hybrid DFT (HSE06) predicts that a slab cut parallel to the (010) plane of Ir1 Ni1 O4 (about 12 Å thick ({110} on the underlying tetragonal axes), with C for the outermost O) (remark: doubtful) has a WF of 5.72 eV.

AM05 gives Co1 Ru1 Sc6 (space group I4/mmm, #139) a magnetization M of 0.00 μB per atom.

DFT (r2SCAN) predicts that Hg1 S2 Se1 Zn2 (112̄0) (space group R3m, #160) (9.8 Å film) has an electron affinity (EA) of 4.14 eV.

r²SCAN+SOC predicts that Zn substituting for Ga (12-fold site) in CaPtGa5 (space group P4/mmm) (1 in 20) has a ΔE_sub of 0.18 eV.